[LAK ΔSCF on r2SCAN geometries] amorphous In-Ga-Zn oxide (In:Ga:Zn = 3:1:2), O atom (of those within 4 Å) whose 1s level changes most at an O vacancy (charge 0) (remark: not checked against measurements; a learned potential made the glass; some sites may ionize in a larger cell; some sites include a lasting rearrangement of the glass): average O 1s chemical shift from the mean oxygen binding energy in the defect-free film (18 sites) = -0.05 eV, ΔBE(O 1s) relative to the O mean in the defect-free film (min of 18 sites) = -0.56 eV, XPS binding-energy shift of O 1s from the oxygen average in the defect-free film (highest value among 18 sites) = 0.58 eV, 1σ of the O 1s CLS (N = 18 sites) = 0.35 eV, O 1s XPS binding energy shift from the oxygen average of the defect-free film, mean of the 3 sites coordinated to 3 In and 1 Zn = -0.33 eV, average O 1s binding energy shift of the 3 O atoms coordinated by 1 In, 1 Ga and 2 Zn, with respect to the O average in the defect-free film = 0.08 eV
[r2SCAN + a Boltzmann size-effect model] B2 MgAg [Pm-3m], (001) top surface, current along [100], single crystal with fully diffuse surfaces (remark: not checked against measurements; its bulk resistivity comes from a calculation that missed its lab check): square-wire resistivity at 295 K and 5 nm linewidth = 17.7 μΩ·cm, square-wire resistivity at 295 K and 10 nm linewidth = 10.9 μΩ·cm, square-wire resistivity at 295 K and 20 nm linewidth = 7.44 μΩ·cm
[B3LYP-D4/C-PCM with 12 explicit outer waters] aqueous [SeO3(OH)]⁻, tetrahedral, singlet: average Se=O bond length = 1.644 Å, mean Se–O(hydroxido) bond length = 1.731 Å, average number of solute–outer water hydrogen bonds with the solute as donor = 1, average number of hydrogen bonds accepted from outer-sphere water molecules = 6.7
[rev-vdW-DF2] *CH₃CCHC(CH₂)O → *CH₃CCHC(CH)O + *H over Mo(321): C–H distance in the transition state, breaking bond = 1.58 Å, ν_imag of the transition state (magnitude, slab frozen) = 1019 cm⁻¹, transition-state net Bader charge of the adsorbate = -2.14 e, zero-point vibrational energy correction to the forward reaction barrier = -0.18 eV